DFT results

We ran r2SCAN+rVV10 on Mg-doped m-ZrO₂ (P21/c), 3.12 cat% Mg, with 1.56% compensating O vacancies (epitaxially strained to the (111) plane of the polar phase at +1% biaxial strain, in its own lowest-energy orientation, single Zr₃₁MgO₆₃ SQS) (remark: the monoclinic phase is strongly distorted) and found that its density (ρ) is 5.982 g/cc and its effective phonon frequency of the polar modes is 332 cm-1. We ran r2SCAN+rVV10 on wurtzite AlN alloyed with Lu at 8.33% of the cation sites (zero stress, one Al₄₄Lu₄N₄₈ special quasirandom structure (SQS)) and found that its density (ρ) is 4.097 g/cc, its effective polar phonon frequency for E ⊥ c is 651 cm-1 and its effective polar phonon frequency along c is 582 cm-1. We ran PBEsol on antisite disorder in Ni2Si (Pnma) (long-range order parameter 0.91, where 1 is ordered and 0 random) and found that its D_calc is 7.57 g/cc and its ΔV/V_0 vs. the defect-free crystal with equal site count (uncertainty ≥ 0.5 percentage points) is 0.5 %. We ran r2SCAN+rVV10 on wurtzite AlN with Lu on 8.33% of the cation sites ((0001) film at +3% biaxial strain, one quasi-random Al44Lu4N48 cell) and found that its density (ρ) is 3.952 g/cc, its effective polar phonon frequency for E ⊥ c is 603 cm-1 and its effective polar phonon frequency along c is 541 cm-1. We ran PBEsol on N lattice sites left vacant at random in dimolybdenum nitride (Mo₂N) (I4₁/amd) (N-site fraction 19%, overall site fraction 6.2/100) (remark: the perfect host distorts too; even the perfect host changes shape in PBEsol, so it may not keep this structure) and found that its D_calc is 9.76 g/cc and its ΔV/V_0 vs. the defect-free crystal with equal site count (uncertainty ≥ 0.5 percentage points) is -3.1 %. When solid Ga2(C8H15N2)2(Et)4 (C8H15N2 has SMILES CCC(C)N=C1CCC[N-]1) (molecular crystal, space group P21/c, 2 formula units per primitive cell, hypothetical packing copied from the Al analogue) is calculated with rev-vdW-DF2, the D_calc is 1.342 g/cc, the length of the crystallographic unique axis is 19.351 Å and the lowest optical phonon frequency at Γ is 28 cm-1. We ran PBEsol on randomly distributed B interstitials in molybdenum (Mo) (Im3̄m) (12.0 defects per 100 lattice sites) and found that its D_calc is 9.89 g/cc and its ΔV/V_0 vs. the defect-free crystal with equal site count (uncertainty ≥ 0.5 percentage points) is 7.3 %. When polar orthorhombic Hf₀.₅Zr₀.₅O₂ (space group Pca2_1) with 6.25% of the cations replaced by La and 6.25% by Ta ((001)-oriented film at -2% biaxial strain, single Hf₁₄Zr₁₄La₂Ta₂O₆₄ special quasirandom structure) is calculated with r2SCAN+rVV10, the density (ρ) is 8.491 g/cc and the effective phonon frequency of the polar modes is 310 cm-1. When monoclinic (P21/c) HfO2 with Sr on 3.12% of the cation sites and compensating vacancies on 1.56% of the O sites (clamped to the polar phase's (111) plane at -2% biaxial strain, in its own lowest orientation, one quasi-random Hf31SrO63 cell) is calculated with r2SCAN+rVV10 (remark: the monoclinic phase is strongly distorted), the density (ρ) is 10.037 g/cc and the effective phonon frequency of the polar modes is 292 cm-1. When tetragonal (P42/nmc) Hf0.5Zr0.5O2 with Sr on 3.12% of the cation sites and compensating vacancies on 1.56% of the O sites (clamped to the polar phase's (111) plane at -2% biaxial strain, in its own lowest orientation, one quasi-random Zr16Hf15SrO63 cell) is calculated with r2SCAN+rVV10 (remark: the tetragonal cell is distorted, and is tetragonal only on average), the density (ρ) is 8.148 g/cc and the effective phonon frequency of the polar modes is 269 cm-1. We ran PBEsol on rescaled r2SCAN cells on amorphous TiB2 (without spin) (remark: not checked against measurements; a learned potential made the glass) and found that its mass per unit volume is 4.24 g/cc. When the amorphous phase of Ta₃₆Si₁₄N₅₀ (spin-degenerate calculation) is calculated with r²SCAN (remark: not checked against measurements; a learned potential made the glass), the mass per unit volume is 10.23 g/cc and the density of states at the Fermi level is 0.20 states/(eV atom).